DFT results

Formula; Space group; Method; Result
GdICl2; P21/m; r²SCAN; formation energy per atom -2.26 eV/atom
Zr4YN6; Cmcm; GGA-PBEsol; "calculated density 6.51 g/cm^3; formation energy ΔE_cp relative to the most competing phases -21 meV atom⁻¹; DOS(E_F) 0.11 per eV per atom"